{"compound": "Ta₂Fe₃Ge", "space_group": "P6₃/mmc", "method": "r2SCAN meta-GGA", "maximum local magnetic moment [μB]": 2.28, "saturation magnetisation μ_0M_s [T]": 0.00, "magnitude of the spin polarization at the Fermi level [%]": 0.00, "energy gain of the FM state over the most stable alternative spin configuration [meV per magnetic atom]": -17}
{"compound": "Hf₄CN", "space_group": "I4₁md", "method": "r2SCAN+rVV10", "total magnetic moment per atom [μB/atom]": 0.00}
{"compound": "Cu₂MgGeSe₄", "space_group": "I-42m", "method": "HSE06 hybrid DFT", "calculated bandgap energy [eV]": 1.25}
{"compound": "In₄Se₃S(11-20) slab", "space_group": "R3m", "method": "r2SCAN+rVV10", "surface energy [J/m^2]": 0.89}
{"compound": "Ti₂VO₄", "space_group": "Cmmm", "system": "temperature: 300", "method": "HSE06 hybrid DFT", "relative contribution of four-phonon processes to the scattering of heat-carrying modes at room temperature, from the Boltzmann transport equation with HSE06 [%]": 5.0, "phonon mean free path at 50% cumulative lattice thermal conductivity at room temperature (BTE, HSE06) [nm]": 54.0}
{"compound": "Sc₂Si", "space_group": "Pnma", "method": "PBEsol, quasi-harmonic to first order", "remark": "relaxed again to an a axis 16% shorter than its try's", "αL (directional mean, 300 K, PBEsol) [ppm/°C]": 10.4, "mean linear CTE (300–1000 K, PBEsol) [ppm/°C]": 11.2, "thermodynamic Gruneisen parameter γth from PBEsol at room temperature": 1.26, "PBEsol temperature derivative of pressure at constant volume at room temperature [MPa/K]": 2.54}
{"compound": "CoC₄N₂H₄Cl₂", "space_group": "Cmmm", "method": "r2SCAN meta-GGA", "absorption length at 30.4 nm (TDDFT) [nm]": 39.1, "absorption length at 58.4 nm (TDDFT) [nm]": 9.8, "30.4 nm reflectivity calculated with time-dependent DFT [%]": 0.62, "58.4 nm reflectivity calculated with time-dependent DFT [%]": 9.02}
{"compound": "Ba₃TeO₄Br₂", "space_group": "Amm2", "method": "r2SCAN meta-GGA", "G [GPa]": 16, "E-modulus [GPa]": 41}
{"compound": "K₃Pt₄Pb₄(110) slab", "space_group": "I-43m", "method": "r2SCAN meta-GGA", "work function [eV]": 2.41}
{"compound": "TiNbB₄", "space_group": "Immm", "method": "r2SCAN meta-GGA", "G [GPa]": 247, "E-modulus [GPa]": 572}
{"compound": "CaHfIr", "space_group": "P4/nmm", "method": "r2SCAN meta-GGA", "bulk modulus B [GPa]": 73}
{"compound": "CaBi₂Te₄(0001) slab", "space_group": "R-3m", "method": "r2SCAN+rVV10", "ionization potential [eV]": 5.76}
{"compound": "Ni₅SnAs₂", "space_group": "Immm", "method": "r2SCAN meta-GGA", "calculated bandgap energy [eV]": 0.00}
{"compound": "Y₄Ge₂N", "space_group": "I4/mmm", "method": "r2SCAN meta-GGA", "density ρ [g/cm3]": 5.35, "decomposition energy (negative if stable) [meV per atom]": 100, "cohesive energy per atom [eV/atom]": 5.30, "density of states at the Fermi energy [per eV per atom]": 0.70}
{"compound": "CuAlTe₂", "space_group": "I-42d", "method": "Boltzmann equation in r2SCAN", "off-diagonal share of the lattice thermal conductivity at room temperature from r2SCAN Boltzmann transport [%]": 1.13, "κL anisotropy (max/min) at room temperature from the r²SCAN phonon BTE": 1.01, "lattice thermal conductivity along the least conductive direction at room temperature (BTE, r2SCAN) [W/mK]": 9.70, "mean relative phonon linewidth at room temperature (r2SCAN) [%]": 1.0, "average κL at room temperature (BTE, r2SCAN) [W/mK]": 9.77, "experiment": "thermal conductivity = 0.032 W/(cm K), or 3.2 W/(m K) (chalcopyrite)"}
{"compound": "NaInTe₂", "space_group": "I4/mcm", "method": "HSE06 hybrid DFT", "remark": "without LO-TO splitting", "maximum zone-center phonon frequency (no LO-TO splitting) [cm-1]": 193}